DFT results

MACE-MPA-0+D3(BJ) (machine-learned potential) predicts that InSbS₃ [Cmc2₁] (in the InAsS₃ lattice) has a frequency of the lowest Γ-point optical mode (negative values denote imaginary frequencies) of 34.32 cm⁻¹.

DFT-PBEsol gives RhAsSe [Pca21] a frequency of the lowest Γ-point optical mode (negative values denote imaginary frequencies) of 122.5 cm⁻¹, an average ε∞ of 20.67, an average κL at 300 K of 26.08 W/mK, a Tr(κL)/3 at 300 K with zero isotopic mass variance of 27.65 W/mK and a zero-frequency electronic refractive index (directional average) of 4.547.